Calculated properties

* C13H13O5PW (space group P-1): r2SCAN+rVV10 electron effective mass mn* (density of states) 9.8 m_0, conduction-band effective DOS at 300 K 7.7e+20 cm⁻³, energy separation to the next conduction band 0.00 eV, effective mass (holes) 6.3 m_0, hole DOS effective mass 6.2 m_0, 300 K effective density of valence-band states NV 3.9e+20 cm⁻³
* C12H10Cl2CuN2O5 (space group P-1): r2SCAN+rVV10 VB1–VB2 splitting in the spin channel of the VBM 0.05 eV, energy distance to the opposite-spin VBM 0.22 eV
* Co2Te5 (space group C2/c): r²SCAN average Bader volume per Co atom 12.5 Å^3, average Bader volume per Te atom 27.6 Å^3
* half-Heusler PtSbYb: r²SCAN mean Bader effective charge QB of Yb 1.56 e, mean Bader effective charge QB of Pt -1.37 e, mean Bader effective charge QB of Sb -0.20 e
* Y3Rh2AgIn3 (space group P-62m): r²SCAN principal EFG component Vzz at the Y site 4.71 ×10²¹ V/m², ηQ(Y) 0.73, principal EFG component Vzz at the Rh site 13.0 ×10²¹ V/m², ηQ(Rh) 0.00, principal EFG component Vzz at the Ag site 3.29 ×10²¹ V/m², ηQ(Ag) 0.00
* Fe2InZr2 (space group Cmmm): r²SCAN NN Fe–Fe separation 2.34 Å, shortest Zr–Fe bond length 2.70 Å, shortest Fe–In bond length 2.79 Å
* Fe2IrZr3 (space group P4/mmm): r²SCAN Zr 4d electron count per atom (filled states) 3.1, Zr 4d-band center vs. EF (occupied states) -2.44 eV, Fe 3d electron count per atom (filled states) 6.9, Fe 3d-band center vs. EF (occupied states) -1.68 eV, Ir 5d electron count per atom (filled states) 8.0, Ir 5d-band center vs. EF (occupied states) -3.44 eV
* ordered Ta2.5Nb0.5Mn2 (space group P4/mmm): r²SCAN bulk modulus B 236 GPa
* Ca2MoO6Zr (space group P-1): r2SCAN+U mean Bader effective charge QB of Ca 1.61 e, mean Bader effective charge QB of Zr 2.63 e, mean Bader effective charge QB of Mo 2.36 e, mean Bader effective charge QB of O -1.37 e
* BrF2RbSn (space group P21/m): r2SCAN+rVV10 shifted to the HSE06 gap direct absorption edge (α = 1 μm⁻¹) 3.96 eV, calculated blueshift of the absorption onset from the bandgap 0.03 eV, direct absorption edge (α = 10 μm⁻¹) 4.00 eV, linear absorption coefficient (direct transitions, 589 nm) 0.00 per μm, limiting efficiency of a 0.5-micrometre-thick solar cell based on the direct absorption spectrum 0.0 %
* C14H22Cl4N2NiO10 (space group P-1): r2SCAN+rVV10 volume 10.0 Å3/atom
* C3Cr4Ge3Nb2 (space group C2/c): r²SCAN largest spin magnetic moment in an atom-centered sphere 1.94 Bohr magnetons, average spin splitting within 1 eV below the valence band maximum 0.021 eV, splitting between spin-up and spin-down bands averaged over the bottom 1 eV of empty states 0.025 eV, maximum spin polarisation of the current 10 %
* CsCuIrBr6 (space group C2): r2SCAN+rVV10 size of the spin moment per copper atom with spin-orbit interaction included 0.47 Bohr magnetons, total spin magnetic moment with spin-orbit coupling 0.96 μB per formula unit
* BaMn2O4 (space group P21/m): r2SCAN+U bulk modulus B 99 GPa
* MgAuAl2 (space group Cmcm): r²SCAN plasma energy ħω_p 6.00 eV, RMS Fermi velocity 8.97 ×10⁵ m/s, ρ0 × λ 13.5 ×10⁻¹⁶ Ω m², minimum unscreened plasma frequency 4.71 eV, maximum Drude plasma frequency 6.91 eV, product of resistivity and electron mean free path along the most favourable axis 11.0 ×10⁻¹⁶ Ω m²
* C6H4N4S (space group Pbcn): r2SCAN+rVV10 C 2p electron count per atom (filled states) 2.4, normalized first moment of the occupied C 2p projected density of states about the VBM -6.21 eV, H 1s electron count per atom (filled states) 0.4, normalized first moment of the occupied H 1s projected density of states about the VBM -8.81 eV, N 2p electron count per atom (filled states) 3.7, normalized first moment of the occupied N 2p projected density of states about the VBM -5.57 eV
* Br3CuIIn (space group P1): r²SCAN bandgap (r2SCAN, SOC not included) 1.48 eV
* Ge5Ru3Sm2 (space group Ibam): r²SCAN mean Bader effective charge QB of Sm 1.58 e, mean Bader effective charge QB of Ru -0.70 e, mean Bader effective charge QB of Ge -0.21 e
* AsLa4S2Si (space group P2/m): r2SCAN+rVV10 perceptual lightness L* 59, CIELAB a* 2, b* coordinate in CIELAB colour space -4, CIELAB chroma C* 5
* Au6Zn7 (space group R-3m): r²SCAN average Bader volume per Au atom 20.0 Å^3, average Bader volume per Zn atom 11.9 Å^3
* O2Rb2SSn (space group Cmcm): r²SCAN electron effective mass mn* (density of states) 0.39 m_0, conduction-band effective DOS at 300 K 6.2e+18 cm⁻³, energy separation to the next conduction band 2.28 eV, effective mass (holes) 2.5 m_0, hole DOS effective mass 3.6 m_0, 300 K effective density of valence-band states NV 1.7e+20 cm⁻³
* CsUP3O11 (space group P21/c): r²SCAN Cs 5p electron count per atom (filled states) 6.0, normalized first moment of the occupied Cs 5p projected density of states about the VBM -5.60 eV, U 6d electron count per atom (filled states) 1.7, normalized first moment of the occupied U 6d projected density of states about the VBM -3.38 eV, U 5f electron count per atom (filled states) 2.6, normalized first moment of the occupied U 5f projected density of states about the VBM -1.47 eV
* Ho2RhGe2 (space group C2/m): r²SCAN bulk modulus B 106 GPa
* B18H16S2 (space group P21/c): HSE calculated energy band gap 5.07 eV